Computed values

With DD-PBE0 on HSE06 geometries, we obtain for a defect pair of indium at the hafnium position and tantalum at the hafnium position in baddeleyite-type HfO2 (charge +1, spin 1/2, about C1 symmetry, nucleus: O with 1 Ta at 2.03 Å, 1 Hf at 2.04 Å and 1 In at 2.11 Å, 2.81 Å from the atom with the most spin) a Fermi contact hyperfine coupling a_iso of ¹⁷O of -2.96 MHz, an electron–nuclear dipolar coupling constant T for ¹⁷O (A∥ = A_iso + 2T) of -3.29 MHz, a ¹⁷O quadrupole coupling constant of 1.65 MHz and a spin density integrated over the atom's Voronoi cell of 0.016 electrons. With HISS, we obtain for a defect pair of a substitutional carbon impurity and the iron interstitial in diamond cubic Si (total magnetization (μB): 3 for q = +1, 2 for q = 0, metastable minimum for q = +1) (remark: the pair isn't bound at some charges) a mass-weighted atomic displacement between the relaxed +1 and 0 charge states of 1.17 amu^½ Å and a ΔR_max between charge states +1 and 0 of 0.11 angstrom. Calculations on thermal ALD of TiSi2 on Si-terminated C49-TiSi2(021) (axes a < c < b) from Ti(N(CH3)2)2Cl2, then SiH4, then H2 (doses: 10 Pa for 2 s then 100 Pa for 10 s then 100 Pa for 10 s, with 5 s purges) with a mean-field microkinetic model on optB88-vdW//rev-vdW-DF2 (worse than guessing on published processes) (remark: this model missed its lab check; growth from the precursor alone may be false; the model has no sink for the precursor's carbon, so any that stays limits growth; some by-products' volatility is assumed; no growth of TiSi2, with solid Si3N4 favoured; that may be false, as this functional puts deposition too far uphill) yield a net Si GPC at 100 °C of 0.00 atoms/nm², a net Ti GPC at 100 °C of 0.00 atoms/nm², a net Si GPC at 200 °C of 0.00 atoms/nm² and a net Ti GPC at 200 °C of 0.00 atoms/nm². With r2SCAN+rVV10, we obtain for the etch step (*O)3Si(OCH3) + HF(g) + NH3(g) → (*O)2SiF(OCH3) + *OH + NH3(g) (HF breaking the Si-O back bond, with NH3 as the proton's relay) on low-cristobalite SiO2(101) with 4.9 OCH3 per square nanometre (cell area 1.63 nm²) a vibrational zero-point correction to ΔE‡ with respect to the pre-reaction adsorption complex of 0.01 eV, a zero-point energy correction to the TS energy with respect to the isolated reactants of 0.17 eV, a zero-point correction ΔE_ZPE to the adsorption energy of the co-adsorbed reactant pair of 0.16 eV and a zero-point energy correction to the reaction energy from separated reactants to separated products of 0.09 eV. With HSE06 on r2SCAN geometries, we obtain for Zn-substituted 3C-SiC (F-43m) at a doping level of 3.0×10²¹ atoms/cm³ (6.25% of C lattice positions) (neutral dopants on a regular lattice, r2SCAN cell of the dopant-free crystal, SOC off) (remark: not checked against measurements) a ΔE on doping of the lowest split CBM level (minority spin) of -0.147 eV, a weight of the conduction band minimum (CBM) state in its lowest split level, minority spin of 28 %, a doping-induced conduction-band-edge shift ΔEc for the second-lowest split component (minority spin) of 0.339 eV and a spectral weight of the second-lowest minority-spin level derived from the conduction-band edge of 63 %. With HSE06 on r2SCAN geometries, we obtain for an O atom (bonded to 3 In at 2.06 to 2.12 Å) in amorphous In-Zn-O with In:Zn = 5:1 (quenched, defect-free, sample ID 7) (remark: such values missed their lab check; a learned potential made the glass) a ¹⁷O QCC (C_Q) of 5.61 MHz. Calculations on an N dangling bond (backed by two Si) with added H near the interface of Si3N4 on Si(001) (0.6 Å into the Si from interface 1) with DFT (r2SCAN) (remark: one site in one model; a lower structure may be missing; the same calculation in HSE06 missed its lab check) yield a reaction energy ΔE for passivation with a reservoir of H2 molecules (Fermi level in the middle of the silicon band gap, negative when exothermic) of -1.32 eV. With rev-vdW-DF2, we obtain for the bilayer of WSSe (Se-W-S from the bottom) over WSSe (S-W-Se from the bottom) at the stacking midway between AbA BcB and AbA CaC (with -4% biaxial strain applied, stacking notation starts at the bottom, capitals mark anions) (remark: not checked against measurements; sensitive to the choice of valence shells) a total energy relative to the AbA BcB configuration of 11.96 meV per unit cell and a d_int (distance between the layers' facing atomic planes) of 3.388 angstrom. Calculations on an O atom (bonded to 2 In and 2 Zn at 1.92 to 2.40 Å) in amorphous In-Zn-O with In:Zn = 1:2 (quenched, defect-free, sample ID 7) with DFT (r2SCAN) (remark: such values missed their lab check; a learned potential made the glass; the sign means little, as η is near 1) yield a ¹⁷O QCC (C_Q) of 2.83 MHz and a quadrupole asymmetry parameter η of 0.93. Calculations on a Ga atom (bonded to 4 O at 1.78 to 1.96 Å) in amorphous Ga2O3 (quenched, defect-free, sample ID 6) with HSE06 on r2SCAN geometries (remark: such values missed their lab check; a learned potential made the glass) yield a gallium-71 quadrupolar coupling C_Q of 34.6 MHz. Calculations on Li on Al's site next to S on N's site in wurtzite AlN in P63mc (in its lowest form at each charge) with hybrid DFT (HSE06) (remark: not checked against measurements) yield a defect relaxation volume for q = 0 of 12.9 Å^3, a slope of the defect formation energy versus biaxial strain in the (001) plane (tensile positive) for charge state 0 of -301 meV/%, a dE_f/dε for uniaxial stress ∥ [100] (ε > 0 in tension, q = 0, min. over orientations) of -114 meV/% and a strain sensitivity of the defect formation energy under [100] uniaxial tensile stress, signed maximum over orientations (q = 0) of -103 meV/%. With rev-vdW-DF2, we obtain for Sc(Me-amd)Cp2 adsorbed on Al/Sc-terminated Al3Sc(111) precovered with 3.4 C2H5 per nm² (2.03 nm² cell, Me-amd: N,N'-dimethylacetamidinate) a longest scandium-nitrogen bond length in the adsorbate of 2.20 angstrom, a longest carbon-nitrogen bond length in the adsorbate of 1.45 angstrom, a longest scandium-carbon bond length in the adsorbate of 2.60 angstrom and a longest C-C bond length in the adsorbate of 1.51 angstrom. Calculations on the reaction SiH3Cl* → SiH3* + Cl* on Si-terminated PtSi(011) (axes b < a < c) precovered with 17.7 Pt per nm² (supercell area of 1.58 nm²) with harmonic transition-state theory on RPBE//rev-vdW-DF2 (remark: the path may rise further; only an estimate, as no saddle converged; further bonds break past the saddle) yield a base-10 logarithm of the reactive sticking coefficient at 300 °C of -5.9. Calculations on tin diffusion by exchange with a vacancy in C1 Zr1 in Fm-3m (occupying the C lattice site, associated with a missing C atom) with RPBE on r2SCAN geometries (remark: not checked against measurements) yield a solute–vacancy binding energy (positive = attractive) of 0.17 eV. With r2SCAN with HSE06 band edges, we obtain for the carbon interstitial in Al1 Ga3 P4 in P-43m (ordered alloy) (remark: a lower state may be missing; a charge may not be stable) a transition level ε(+/2+) measured from the VBM of 0.17 eV and a transition level ε(+/2+) measured down from the CBM of 2.11 eV. With DFT (r2SCAN), we obtain for barium at the silicon position in zircon (ZrSiO4) a Bader charge of the Ba atom in charge state +3 of 1.58 e, a Bader charge of the Ba atom in charge state +1 of 1.56 e, a Bader charge of the Ba atom in charge state 0 of 1.52 e and a Bader charge of the Ba atom in charge state -2 of 1.47 e.